- Rh (Fm-3m), unsupported 1.21-nm-thick nanosheet with (110) faces, made, slab of 9 atomic layers, ordered N adlayer (9.8 atoms/nm²) on the top surface, 300 K, transport along [001]: r2SCAN meta-GGA (remark: not checked against measurements; magnetic here, unlike the bulk, perhaps spuriously; functionals differ widely on its moments) ballistic conductance per width 16.6 G₀/nm, ballistic conductance per cross-sectional area 1.06 ×10¹⁵ S/m², ratio to the bulk's ballistic conductance per area 0.446, ratio to the bulk's conductivity (at the same constant relaxation time) 0.197, share of the ballistic conductance in the majority spin channel 52 %, ratio to the clean film's ballistic conductance (along the same crystal direction) 0.729
- TiSi2 (Fddd), unsupported 2.98-nm-thick nanosheet with (001) faces, made, a < b < c setting, 14 atomic layers thick, ordered N adlayer on the top surface at 5.1 atoms/nm², T = 300 K, transport along [100]: RPBE on rescaled r²SCAN geometries (remark: not checked against measurements; functionals differ widely on its moments) ballistic conductance per width (Fermi level shifted by -0.2 eV) 23.4 G₀/nm, ballistic conductance per width (Fermi level shifted by -0.1 eV) 21.7 G₀/nm, ballistic conductance per width (Fermi level shifted by +0.1 eV) 19.8 G₀/nm, ballistic conductance per width (Fermi level shifted by +0.2 eV) 19.9 G₀/nm
- Ta2Si (I4/mcm), unsupported 0.39-nm-thick nanosheet with (101) faces, made, 6-atomic-layer slab, both surfaces Ta-terminated, unrelaxed spacing of 0.34 Å to the subsurface Si layer, T = 300 K, transport along [010]: PBEsol + non-self-consistent spin-orbit coupling on rescaled r²SCAN geometries (remark: not checked against measurements) ballistic conductance per width 3.15 G₀/nm, ballistic conductance per cross-sectional area 0.626 ×10¹⁵ S/m², ratio to the bulk's ballistic conductance per area 2.43, ratio to the bulk's conductivity (at the same constant relaxation time) 2.58
- OsAl (Pm-3m), unsupported 2.97-nm-thick nanosheet with (110) faces, made, number of atomic layers: 14, T: 300 K, transport axis: [001]: PBEsol + non-self-consistent spin-orbit coupling on rescaled r²SCAN geometries (remark: not checked against measurements) ballistic conductance per width 40.4 G₀/nm, ballistic conductance per cross-sectional area 1.06 ×10¹⁵ S/m², ratio to the bulk's ballistic conductance per area 0.872, ratio to the bulk's conductivity (at the same constant relaxation time) 0.688
- NbAs (I4_1md), unsupported 1.13-nm-thick nanosheet with (112) faces, made, 10-atomic-layer slab with inequivalent surfaces, ordered Cl overlayer adsorbed on the Nb-terminated top at a coverage of 3.2 atoms nm⁻², current in the [11-1] direction at 300 K: r2SCAN meta-GGA (remark: not checked against measurements; magnetic here, unlike the bulk, perhaps spuriously; functionals differ widely on its moments; very sensitive to the Fermi level) ballistic conductance per width 0.616 G₀/nm, ballistic conductance per cross-sectional area 0.0421 ×10¹⁵ S/m², ratio to the bulk's ballistic conductance per area 1.42, ratio to the bulk's conductivity (at the same constant relaxation time) 0.667, share of the ballistic conductance in the majority spin channel 86 %, ratio to the clean film's ballistic conductance (along the same crystal direction) 0.581
- Re (P63/mmc), free-standing 0.89 nm thick (0001) film, 4 atomic layers, 300 K, current along [1-100]: PBEsol + non-self-consistent spin-orbit coupling on rescaled r²SCAN geometries (remark: not checked against measurements) ballistic conductance per width 12.5 G₀/nm, ballistic conductance per cross-sectional area 1.09 ×10¹⁵ S/m², ratio to the bulk's ballistic conductance per area 1.12, ratio to the bulk's conductivity (at the same constant relaxation time) 1.31
- Ag (Fm-3m), unsupported 1.19-nm-thick nanosheet with (111) faces, made, slab of 5 atomic layers, ordered H adlayer (6.9 atoms/nm²) on the top surface, 300 K, transport along [1-21]: PBEsol on rescaled r²SCAN geometries (remark: not checked against measurements) ballistic conductance per width (Fermi level shifted by -0.2 eV) 11.1 G₀/nm, ballistic conductance per width (Fermi level shifted by -0.1 eV) 9.79 G₀/nm, ballistic conductance per width (Fermi level shifted by +0.1 eV) 9.63 G₀/nm, ballistic conductance per width (Fermi level shifted by +0.2 eV) 10.3 G₀/nm
- CuAl2 (I4/mcm), unsupported 1.12-nm-thick nanosheet with (101) faces, made, 18 atomic layers thick, terminated on each side by Al 0.34 Å above the next Cu plane before relaxation, ordered top-side N adsorption at 4.3×10¹⁴ atoms/cm², [010] transport at 300 K: PBEsol on rescaled r²SCAN geometries (remark: not checked against measurements; partly reconstructed from the ideal cut) ballistic conductance per width (Fermi level shifted by -0.2 eV) 7.36 G₀/nm, ballistic conductance per width (Fermi level shifted by -0.1 eV) 6.72 G₀/nm, ballistic conductance per width (Fermi level shifted by +0.1 eV) 6.26 G₀/nm, ballistic conductance per width (Fermi level shifted by +0.2 eV) 5.85 G₀/nm
- Ni (Fm-3m), free-standing 1.1 nm thick (110) film, 9 atomic layers, 300 K, current along [1-10]: RPBE on rescaled PBEsol geometries (remark: not checked against measurements) ballistic conductance per width (Fermi level shifted by -0.2 eV) 19.1 G₀/nm, ballistic conductance per width (Fermi level shifted by -0.1 eV) 20.1 G₀/nm, ballistic conductance per width (Fermi level shifted by +0.1 eV) 23.3 G₀/nm, ballistic conductance per width (Fermi level shifted by +0.2 eV) 21.3 G₀/nm
- Os (P6_3/mmc), unsupported 0.65-nm-thick nanosheet with (0001) faces, made, slab of 3 atomic layers, ordered N adlayer (7.7 atoms/nm²) on the top surface, 300 K, transport along [1-100]: RPBE on rescaled r²SCAN geometries (remark: not checked against measurements) ballistic conductance per width 10.7 G₀/nm, ballistic conductance per cross-sectional area 1.26 ×10¹⁵ S/m², ratio to the bulk's ballistic conductance per area 1.13, ratio to the bulk's conductivity (at the same constant relaxation time) 0.680, ratio to the clean film's ballistic conductance (along the same crystal direction) 0.877
- ScAl (Pm-3m), unsupported 0.48-nm-thick nanosheet with (110) faces, made, number of atomic layers: 2, T: 300 K, transport axis: [001]: PBEsol on rescaled r²SCAN geometries (remark: not checked against measurements) ballistic conductance per width 3.75 G₀/nm, ballistic conductance per cross-sectional area 0.614 ×10¹⁵ S/m², ratio to the bulk's ballistic conductance per area 1.65, ratio to the bulk's conductivity (at the same constant relaxation time) 1.59
- Al3Hf (I4/mmm), unsupported 3.05-nm-thick nanosheet with (112) faces, made, D0₂₂ structure, 13 atomic layers, 300 K, current along [1-10]: r2SCAN meta-GGA (remark: not checked against measurements) ballistic conductance per width 12.0 G₀/nm, ballistic conductance per cross-sectional area 0.304 ×10¹⁵ S/m², ratio to the bulk's ballistic conductance per area 0.652, ratio to the bulk's conductivity (at the same constant relaxation time) 0.409
- AuAl2 (Fm-3m), unsupported 0.69-nm-thick nanosheet with (111) faces, made, 6-atomic-layer slab, both surfaces Al-terminated, unrelaxed spacing of 0.87 Å to the subsurface Au layer, T = 300 K, transport along [1-21]: r2SCAN meta-GGA (remark: not checked against measurements) ballistic conductance per width 7.50 G₀/nm, ballistic conductance per cross-sectional area 0.838 ×10¹⁵ S/m², ratio to the bulk's ballistic conductance per area 1.13, ratio to the bulk's conductivity (at the same constant relaxation time) 0.776
- IrSi (Pnma), unsupported 1.88-nm-thick nanosheet with (001) faces, made, 24-atomic-layer slab, both surfaces Si-terminated, unrelaxed spacing of 0.89 Å to the subsurface Ir layer, T = 300 K, transport along [010]: PBEsol on rescaled r²SCAN geometries (remark: not checked against measurements) ballistic conductance per width 15.8 G₀/nm, ballistic conductance per cross-sectional area 0.651 ×10¹⁵ S/m², ratio to the bulk's ballistic conductance per area 0.939, ratio to the bulk's conductivity (at the same constant relaxation time) 0.772
- Pd2Si (P-62m), unsupported 0.32-nm-thick nanosheet with (11-20) faces, made, 5 atomic layers thick, different top and bottom surfaces, top Pd-terminated and truncated 0.44 Å above the next Pd layer down, conduction along [0001] at 300 K: RPBE on rescaled r²SCAN geometries (remark: not checked against measurements) ballistic conductance per width (Fermi level shifted by +0.1 eV) 1.55 G₀/nm
- Al2Sc (Fd-3m), unsupported 2.84-nm-thick nanosheet with (111) faces, made, 25-atomic-layer slab, both surfaces Al-terminated, unrelaxed spacing of 1.64 Å to the subsurface Sc layer, T = 300 K, transport along [10-1]: RPBE on rescaled r²SCAN geometries (remark: not checked against measurements) ballistic conductance per width (Fermi level shifted by -0.2 eV) 17.6 G₀/nm, ballistic conductance per width (Fermi level shifted by -0.1 eV) 18.0 G₀/nm, ballistic conductance per width (Fermi level shifted by +0.1 eV) 13.4 G₀/nm, ballistic conductance per width (Fermi level shifted by +0.2 eV) 11.9 G₀/nm
- Al3Sc (Pm-3m), unsupported 1.3-nm-thick nanosheet with (110) faces, made, 9 atomic planes, Al termination on each side, ordered O adsorption on the top surface at 4.2 atoms nm⁻², [1-10] transport at 300 K: PBEsol on rescaled r²SCAN geometries (remark: not checked against measurements) ballistic conductance per width (Fermi level shifted by -0.2 eV) 5.10 G₀/nm, ballistic conductance per width (Fermi level shifted by -0.1 eV) 6.13 G₀/nm, ballistic conductance per width (Fermi level shifted by +0.1 eV) 5.18 G₀/nm, ballistic conductance per width (Fermi level shifted by +0.2 eV) 4.89 G₀/nm
- PdSi (Pnma), unsupported 0.84-nm-thick nanosheet with (100) faces, made, 12-atomic-layer slab, both surfaces Si-terminated, unrelaxed spacing of 0.97 Å to the subsurface Pd layer, T = 300 K, transport along [001]: RPBE on rescaled r²SCAN geometries (remark: not checked against measurements) ballistic conductance per width 2.35 G₀/nm, ballistic conductance per cross-sectional area 0.214 ×10¹⁵ S/m², ratio to the bulk's ballistic conductance per area 0.485, ratio to the bulk's conductivity (at the same constant relaxation time) 0.259
- Nb3Al (Pm-3n), unsupported 0.64-nm-thick nanosheet with (110) faces, made, 7-atomic-layer slab, both surfaces Nb-terminated, unrelaxed spacing of 0.92 Å to the subsurface Al layer, T = 300 K, transport along [001]: PBEsol on rescaled r²SCAN geometries (remark: not checked against measurements) ballistic conductance per width 3.89 G₀/nm, ballistic conductance per cross-sectional area 0.472 ×10¹⁵ S/m², ratio to the bulk's ballistic conductance per area 0.488, ratio to the bulk's conductivity (at the same constant relaxation time) 0.512
- Cu2Al3 (P-3m1), unsupported 0.41-nm-thick nanosheet with (11-20) faces, made, number of atomic layers: 2, T: 300 K, transport axis: [1-100]: r2SCAN meta-GGA (remark: not checked against measurements) ballistic conductance per width (Fermi level shifted by -0.2 eV) 4.11 G₀/nm, ballistic conductance per width (Fermi level shifted by -0.1 eV) 4.05 G₀/nm, ballistic conductance per width (Fermi level shifted by +0.1 eV) 4.01 G₀/nm, ballistic conductance per width (Fermi level shifted by +0.2 eV) 3.94 G₀/nm
- OsSi (Pm-3m), unsupported 0.76-nm-thick nanosheet with (111) faces, made, 9-atomic-layer slab, Si termination on both surfaces, 300 K, current ∥ [10-1]: PBEsol + non-self-consistent spin-orbit coupling on rescaled r²SCAN geometries (remark: not checked against measurements) ballistic conductance per width 5.68 G₀/nm, ballistic conductance per cross-sectional area 0.577 ×10¹⁵ S/m², ratio to the bulk's ballistic conductance per area 1.69, ratio to the bulk's conductivity (at the same constant relaxation time) 1.01
- MoP (P-6m2), free-standing 0.65 nm thick (11-20) film, 4 atomic layers, with 5.6 H atoms/nm² adsorbed in an ordered layer on the top face, 300 K, current along [1-100]: r2SCAN meta-GGA (remark: not checked against measurements; magnetic here, unlike the bulk, perhaps spuriously; functionals differ widely on its moments) ballistic conductance per width (Fermi level shifted by -0.2 eV) 2.27 G₀/nm, ballistic conductance per width (Fermi level shifted by -0.1 eV) 2.72 G₀/nm, ballistic conductance per width (Fermi level shifted by +0.1 eV) 2.41 G₀/nm, ballistic conductance per width (Fermi level shifted by +0.2 eV) 3.17 G₀/nm
- Pt2Al3 (P-3m1), unsupported 0.63-nm-thick nanosheet with (01-12) faces, made, number of atomic layers: 9, T: 300 K, transport axis: [2-1-10]: r2SCAN meta-GGA (remark: not checked against measurements) ballistic conductance per width 4.45 G₀/nm, ballistic conductance per cross-sectional area 0.544 ×10¹⁵ S/m², ratio to the bulk's ballistic conductance per area 1.12, ratio to the bulk's conductivity (at the same constant relaxation time) 0.805
- Ni2Al3 (P-3m1), unsupported 1.2-nm-thick nanosheet with (11-20) faces, made, number of atomic layers: 6, T: 300 K, transport axis: [1-100]: PBEsol on rescaled r²SCAN geometries (remark: not checked against measurements) ballistic conductance per width (Fermi level shifted by -0.2 eV) 9.69 G₀/nm, ballistic conductance per width (Fermi level shifted by -0.1 eV) 8.89 G₀/nm, ballistic conductance per width (Fermi level shifted by +0.1 eV) 9.11 G₀/nm, ballistic conductance per width (Fermi level shifted by +0.2 eV) 9.67 G₀/nm